Simulation summary

Formula	Space group	System	Method	E − E(P-3m1 order, 50% unlike pairs) [meV per atom]
InScN2	P-3m1, trigonal	P-3m1-type order, 25% pairs of dissimilar atoms	DFT-r2SCAN	-8.031